Computed values

formula  system  functional  remark  result
vacant arsenic site near the boundary between the HfO2 overlayer and gallium-terminated GaAs(001)  interface 1 (HfO2 on the upper cation-terminated (001) face of GaAs), 7.6 Å into GaAs, bonded to 4 Ga  HSE06  one site in one model; one charge is only metastable; this method missed its lab check; includes rebonding  Franck–Condon (vertical) charge transition level, +2 → +1, above the GaAs valence band edge 0.39 eV; relaxation energy after the vertical transition from charge +2 to +1 0.84 eV; mass-weighted displacement ΔQ between charge states +2 and +1 11.1 amu^½ Å
Ga_As near the interface of pseudomorphic Al0.25Ga0.75As on GaAs(001)  0.9 Å inside the GaAs layer from interface no. 1, 4-fold Ga coordination  HSE06  one site in one model; not converged with the cell's size; this method missed its lab check  Franck–Condon (vertical) charge transition level, 0 → -1, above the GaAs valence band edge 0.61 eV; relaxation energy after the vertical transition from charge 0 to -1 0.23 eV; Franck–Condon (vertical) charge transition level, -1 → 0, above the GaAs valence band edge 0.21 eV; relaxation energy after the vertical transition from charge -1 to 0 0.17 eV; mass-weighted displacement ΔQ between charge states 0 and -1 2.6 amu^½ Å